Computed values

adsorbate-free β-phase Ga2O3(010), ordered monolayer of C6H6O (R-OH → RO* + H*, R = phenyl, H* on a surface anion), 1-molecule cell, 1.46 molecules/nm² | r2SCAN+rVV10 on rev-vdW-DF2 geometries (remark: not checked against measurements; the uncoated surface has a lower, rebuilt form; includes a rearrangement of the surface) | ΔE_rxn per molecule (vs uncoated surface + gas, negative if favourable) -2.78 eV
(2×2)-O_fcc/Ir(111) at θ_O = 0.25, surface Ir atom (bonded to O and 9 Ir, and to C of the adsorbate; 1.0 Å below the adsorbate-free surface's top heavy atom; one of 2 alike) beside intact adsorbed dicobalt hexacarbonyl tert-butylacetylene, adsorbed at an areal density of 0.98/nm² | PBEsol ΔSCF on r2SCAN+rVV10 geometries (remark: its lab check passed, but had no case like this; at best metastable, as a reacted form is lower) | Ir 4f7/2 core-level binding energy relative to EF (calibrated against one experimental peak) 60.91 eV | Ir 4f7/2 BE shift from the substrate signal 0.10 eV
amorphous InZnO_x (In/Zn = 5/1), In atom (bonded to 6 O; 3.99 Å from the defect) at an O vacancy with one H 4.1 Å away (charge +1; as H on metal; the missing O was bonded to 4 In; the metals nearest to the vacant site are In at 2.2 Å, In at 2.3 Å, In at 2.5 Å, In at 2.7 Å and Zn at 2.9 Å) | r2SCAN (remark: not checked against measurements; a learned potential made the glass; without the cell's charged background, about 0.2 eV higher per unit of positive charge; with the core hole its sign may differ) | initial-state In 1s core-level binding energy shift relative to the In average in the defect-free film 0.00 eV | In 1s binding energy shift in the initial-state approximation, relative to the same atom without the defect -0.15 eV
monoclinic ZrO2 in P21/c, Nb–N defect pair (NbZr–NO), charge state +1, total spin 1/2, O site with CN = 3 (avg. O–Zr 2.09 Å), point group ≈ C1 | PBEsol on HSE06 geometries (remark: this charge is never the stable one) | N↑ − N↓ summed over all N atoms 0.74 electrons | N↑ − N↓ summed over all Nb atoms -0.02 electrons | N↑ − N↓ summed over all O atoms 0.28 electrons | N↑ − N↓ summed over all Zr atoms 0.00 electrons